When silver nitrate (P212121) is calculated with the learned potential PET-MAD, at its own relaxed structure and not DFT's, the volume, as a learned potential alone relaxes it is 13.16 Å³ per atom, the formation energy, as a learned potential alone relaxes it is -0.280 eV per atom and the energy above rivals, as a learned potential alone relaxes it is 17 meV per atom.
We ran a learned potential, which relaxed it where DFT didn't on KFe2TcS4 (Cm) and found that its volume, as a learned potential alone relaxes it is 24.31 Å³ per atom, its formation energy, as a learned potential alone relaxes it is -0.634 eV per atom and its energy above rivals, as a learned potential alone relaxes it is 128 meV per atom.
We ran a learned potential, which relaxed it where DFT didn't on AlPt2Ti2Sb (R3m) and found that its volume, as a learned potential alone relaxes it is 18.55 Å³ per atom, its formation energy, as a learned potential alone relaxes it is -0.886 eV per atom and its energy above rivals, as a learned potential alone relaxes it is -28 meV per atom.
We ran a learned potential, which relaxed it where DFT didn't on Ge2W5As4Te8 (P3m1) and found that its volume, as a learned potential alone relaxes it is 23.85 Å³ per atom, its formation energy, as a learned potential alone relaxes it is -0.068 eV per atom and its energy above rivals, as a learned potential alone relaxes it is 55 meV per atom.